compound	theory	minimum distance across the interface d_min [Å]	interfacial dipole [eV]
cubic copper(100)/tetragonal zirconium germanate (001) interface	r²SCAN+rVV10	2.04	0.540
cubic lanthanum monosulfide (100)/tetragonal copper tungsten sulfide (001) interface, fit 2	r²SCAN+rVV10	2.88	-2.32
cubic silver(100)/tetragonal germanium dioxide (100) interface	r²SCAN+rVV10	2.35	-1.17
cubic MgAu(100)/cubic magnesium oxide (100) interface	r²SCAN+rVV10	2.59	1.13
P-62m Pt2Ge(10-11) on P63mc AlN(10-10)	r²SCAN+rVV10	1.91	0.844
tungsten(111) [Im-3m]/cubic potassium oxide (111) interface	r²SCAN+rVV10	1.99	4.76
monoclinic Pt3Si(110)/hexagonal gallium nitride (10-10) interface	r²SCAN+rVV10	1.78	0.590
hexagonal palladium monotelluride (10-11)/cubic zinc telluride (110) interface, fit 2	r²SCAN+rVV10	2.51	0.128
trigonal silicon ditelluride (10-10)/triclinic HZO(101) [baddeleyite (-101)] interface, fit 2	r²SCAN+rVV10	1.61	-0.0332
hexagonal ThNi2(10-11)/rhombohedral Sr3P2O8(01-12) interface, fit 2	r²SCAN+rVV10	2.39	0.977
hexagonal vanadium phosphide (10-10)/cubic boron arsenide (110) interface	r²SCAN+rVV10	1.91	-0.268
P6/mmm YGa2(0001) on P-3m1 HfS2(0001)	r²SCAN+rVV10	2.57	-1.60